Computed values

formula, symmetry, case, method, result
Hf1 Os1 P1, P-62m, "wavelength: 633, thickness: 10", r2SCAN, "CIE 1976 a,b chroma 2; solar absorptance α_s (flat surface) 49 %; luminous transmittance T_lum at a film thickness of 10 nm 24 %; hyperbolic window width ΔE 0.00 eV"
As4 Fe1 Sr2 Zn3, P3m1, -, r2SCAN, D_calc 5.46 g cm⁻³; signed distance to the hull of all other phases (positive above) 51 meV per atom; crystal binding energy relative to isolated atoms 3.14 eV/atom; density of states at the Fermi energy 0.15 per eV per atom